DFT results

When IrAl(110) (CsCl prototype) with randomly placed, subsequently annealed C atoms at an areal density of 7.9 per nm² (mean of 2 samples, 101 Å² surface cell) is calculated with LAK + Boltzmann transport (remark: the same calculation in r2SCAN missed its lab check on pure metals; a wider cell would probably scatter more), the non-specularity 1 − p of electron scattering (0 if specular) is 0.470, the current-direction-averaged slope of film resistivity versus inverse thickness per surface, thick-film limit is 22.96 μΩ cm nm, the surface-scattering contribution to the resistivity–thickness product per surface, thick-film limit, current along [001] is 13.61 μΩ cm nm and the surface-scattering contribution to the resistivity–thickness product per surface, thick-film limit, current along [1-10] is 32.62 μΩ cm nm.